La₂C₂O, (010) slab, thickness: approx. 9 Å, indexing: ordered cell; DFT (PBEsol); unit-cell parameter a 6.675 angstrom; cell parameter along the b axis 13.10 angstrom; mean nearest-neighbor separation 1.974 angstrom; geometric thickness (center to center of the outermost atoms) 7.059 angstrom
ordered AlAs₀.₇₅Sb₀.₂₅ (Cm), Cd replacing Al (Cd_{Al}) (site 3 of 6), 1/24 substitution; DFT (r2SCAN) (remark: doubtful); substitutional energy 1.19 eV
rhombohedral DyOF; DFT (r2SCAN); magnetization M 1.67 μB/atom
BaPd4B (Pnma), Ag substituting for Pd (11-fold site), 1 in 16; PET-OMat-S (machine-learned potential); substitutional energy 0.51 eV